DFT results

lead disulfide in I4/mcm, #140 by MACE-MPA-0 (machine-learned potential) -> volume 24.4 Å³/atom
Cu2CdGeSTe3 in Cm, #8 by hybrid DFT (HSE06) -> energy of formation -0.34 eV/atom
Sb2SSe2 in C2/m, #12 by rVV10 (remark: doubtful) -> hole mass (harmonic mean over directions) 0.382 m_e
SnMgSe2 in P6_3mc, #186, -0.8% uniaxial strain along [1-100] by rVV10 -> theoretical band gap 0.89 eV
BaSnZr2O6 in Imm2, #44 by DFT (r2SCAN) -> energy of formation -3.11 eV/atom
Sc4IrAu in P4/mmm, #123, on the lattice of Ti4IrAu by DFT (r2SCAN) -> theoretical band gap 0.00 eV
iron monoaluminide in Pm-3m, #221 by DFT (PBEsol) (remark: without LO-TO splitting) -> top optical phonon 358 cm-1
RbCuS in I4/mmm, started as I4/mmm by r2SCAN+D4 -> static permittivity 5.8